We ran DFT (PBE) on face-centered cubic Pt and found that its lattice constant a is 3.966 angstrom, its ρ_calc is 20.77 g/cm^3, its average nearest-neighbor distance is 2.804 angstrom and its closest atom–atom distance is 2.804 angstrom. In experiments on it, a = 3.924 Å (fcc, 298 K) and the density is 21.4 g/cm³ (cubic).
When ordered InAl₀.₅Ga₀.₅O₃ in Cm, monoclinic is calculated with DFT (PBEsol), the ρ_calc is 6.175 g/cm^3, the average nearest-neighbor distance is 1.927 angstrom, the lattice constant a is 12.08 angstrom, the lattice parameter b is 3.168 angstrom, the c lattice constant is 5.978 angstrom and the ∠(a, c) of the conventional cell is 96.86 °.
We ran DFT (PBE) on the (100) surface of TiFeSb4 in I422 (13.3 Å film) and found that its E_vac − EF is 4.59 eV.
We ran PET-OMAD-S (machine-learned potential) on ordered Rb₀.₅K₀.₅H in R3̄m, rhombohedral and found that its ΔHf is -0.20 eV per atom.
When a neutral missing Ge atom in ordered Ge₀.₂₅Si₀.₇₅ in P3m1, trigonal (under -1.5% of biaxial strain in the (0001) plane, 36-atom cell) is calculated with DFT (PBE), the average outward displacement of the defect's nearest neighbors is -0.350 angstrom and the greatest distance moved by any host atom is 0.434 angstrom.
When the (010) surface plane of intermetallic Na₆ZnSn₂ in C2/m, monoclinic (11.0 Å film) is calculated with DFT (r2SCAN), the EA is 3.02 eV.
We ran DFT (r2SCAN) on the (001) surface plane of strontium copper oxide Sr₂CuO₃ in Immm, orthorhombic (19.1 Å film) (remark: doubtful) and found that its N(E) within ~0.2 eV of EF is 0.118 states/eV per atom.
We ran MACE-MPA-0 (machine-learned potential) on the (010) surface plane of Fe₂GeS₂Se in Pc, monoclinic (16.9 Å film) and found that its specific surface energy is 0.93 J/m^2.